Simulation summary

| compound | system | method | remark | result |
|---|---|---|---|---|
| hydrogenated a-SiCN containing 21 atom % H (Si46N32C26H28 supercell) | reaction Si-H + HF → Si-F + H2 of one molecule with one Si-H bond, at one 1.47 Å bond picked for a low transition state, with the attacked Si bonded to 1 H, 2 N and 1 C, and the leaving H to 1 Si, in the product | r2SCAN+rVV10 | the glass is a bond-switching model | partial charge of the attacked silicon from Bader analysis 3.01 e; AIM charge on the fluorine atom from the reactant molecule -0.88 e |
| hydrogenated a-SiCN containing 39 atom % H (Si36N22C28H54 supercell) | reaction Si-H + H2O → Si-OH + H2 of one molecule with one Si-H bond, at one 1.49 Å bond picked for a low transition state, with the attacked Si bonded to 1 H, 2 N and 1 C, and the leaving H to 1 Si, in the product | r2SCAN+rVV10 | the glass is a bond-switching model | partial charge of the attacked silicon from Bader analysis 3.02 e; AIM charge on the oxygen atom from the reactant molecule -1.47 e |
| SiN:H (amorphous, H content 20 at.%, model Si44N62H26) | reaction Si-H + NH3 → Si-NH2 + H2 of one molecule with one Si-H bond, at one 1.48 Å bond picked for a low transition state, with the attacked Si bonded to H at 1.48, N at 1.72, N at 1.73 and N at 1.75 Å, and the leaving H to 1 Si, in the product | r2SCAN+rVV10 | the glass is a bond-switching model | partial charge of the attacked silicon from Bader analysis 3.11 e; AIM charge on the nitrogen atom from the reactant molecule -1.69 e |
| low-density SiO2 glass | reaction Si-O + HF → Si-F + H-O of one molecule with one Si-O bond, initial adsorbate-free structure, one representative bond, r = 1.62 Å, attacked atom Si (neighbors O ×4), leaving atom O (neighbors Si ×2, bond angle 129°) | r2SCAN+rVV10 | the glass is a bond-switching model | partial charge of the attacked silicon from Bader analysis 3.26 e; atoms-in-molecules (AIM) net charge of the leaving oxygen -1.62 e |
| low-k organosilicate glass (SiCOH) with a 1:3 CH3:Si ratio (Si30C10O55H30 supercell) | reaction Si-O + H2O → Si-OH + H-O of one molecule with one Si-O bond, at one 1.63 Å bond picked for a low product, with the attacked Si bonded to 3 O and 1 C, and the leaving O to 2 Si at an angle of 151° to the bond, with the molecule beside it, before it reacts | r2SCAN+rVV10 | the glass is a bond-switching model | partial charge of the attacked silicon from Bader analysis 3.14 e; atoms-in-molecules (AIM) net charge of the leaving oxygen -1.66 e; AIM charge on the oxygen atom from the reactant molecule -1.28 e; Bader charge on the transferred H atom 0.63 e |
| organosilicate glass (SiCOH) with 25% of its bridges as Si-CH2-Si (Si32C16O48H32 model) | reaction Si-C + NH3 → Si-NH2 + H-C of one molecule with one Si-C bond, at the saddle point for cleavage of one 1.86 Å bond selected for a low-lying TS, attacked Si coordinated to 2 O and 2 C, departing C to 2 H and 2 Si at 105°, 106° and 126° relative to that bond | r2SCAN+rVV10 | the glass is a bond-switching model | partial charge of the attacked silicon from Bader analysis 3.05 e; atoms-in-molecules (AIM) net charge of the leaving carbon -1.19 e; AIM charge on the nitrogen atom from the reactant molecule -1.56 e; Bader charge on the transferred H atom 0.50 e |
| amorphous SiO2 with one OH group per six Si atoms (Si36O75H6 model) | reaction Si-O + HF → Si-F + H-O of one molecule with one Si-O bond, at one 1.62 Å bond picked for a low product, with the attacked Si bonded to 4 O, and the leaving O to 2 Si at an angle of 138° to the bond, before the molecule comes | r2SCAN+rVV10 | the glass is a bond-switching model | partial charge of the attacked silicon from Bader analysis 3.27 e; atoms-in-molecules (AIM) net charge of the leaving oxygen -1.63 e |
| Si32P4O74 supercell representing PSG with Si/P = 8 | reaction Si-O + HCl → Si-Cl + H-O of one molecule with one Si-O bond, no molecule present yet, one scissile bond of 1.63 Å chosen for a low-energy TS, Si to be attacked linked to 4 O, leaving-group O linked to 2 Si at 127° to that bond | r2SCAN+rVV10 | the glass is a bond-switching model | partial charge of the attacked silicon from Bader analysis 3.27 e; atoms-in-molecules (AIM) net charge of the leaving oxygen -1.62 e |
| methylated silica glass (SiCOH) with three Si atoms for every two methyl groups (simulation cell Si27C18O45H54) | reaction Si-O + HCl → Si-Cl + H-O of one molecule with one Si-O bond, at one 1.65 Å bond picked for a low transition state, with the attacked Si bonded to 3 O and 1 C, and the leaving O to 2 Si at an angle of 127° to the bond, before the molecule comes | r2SCAN+rVV10 | the glass is a bond-switching model | partial charge of the attacked silicon from Bader analysis 3.14 e; atoms-in-molecules (AIM) net charge of the leaving oxygen -1.65 e |
| Si40C44H60 model of a-SiC:H at 42 at% H | reaction Si-C + H2O → Si-OH + H-C of one molecule with one Si-C bond, at one 1.92 Å bond picked for a low transition state, with the attacked Si bonded to 1 H and 3 C, and the leaving C to 4 Si at angles of 82°, 110° and 130° to the bond, with the molecule beside it, before it reacts | r2SCAN+rVV10 | the glass is a bond-switching model | partial charge of the attacked silicon from Bader analysis 2.72 e; atoms-in-molecules (AIM) net charge of the leaving carbon -2.66 e; AIM charge on the oxygen atom from the reactant molecule -1.23 e; Bader charge on the transferred H atom 0.60 e |
| Si2N2O glass | reaction Si-N + HBr → Si-Br + H-N of one molecule with one Si-N bond, at one 1.72 Å bond picked for a low transition state, with the attacked Si bonded to 1 O and 3 N, and the leaving N to 3 Si at angles of 87° and 122° to the bond, at the transition state | r2SCAN+rVV10 | a learned potential made the glass; the highest of 2 saddles; the attacked bond doesn't fully break | partial charge of the attacked silicon from Bader analysis 3.13 e; atoms-in-molecules (AIM) net charge of the leaving nitrogen -2.19 e; AIM charge on the bromine atom from the reactant molecule -0.42 e; Bader charge on the transferred H atom 0.30 e |
| Y2Si2O7 glass | reaction Si-O + H2O → Si-OH + H-O of one molecule with one Si-O bond, at one 1.62 Å bond picked for a low transition state, with the attacked Si bonded to 4 O, and the leaving O to 1 Si and 2 Y at angles of 94° and 126° to the bond, before the molecule comes | r2SCAN+rVV10 | a learned potential made the glass | partial charge of the attacked silicon from Bader analysis 3.22 e; atoms-in-molecules (AIM) net charge of the leaving oxygen -1.57 e |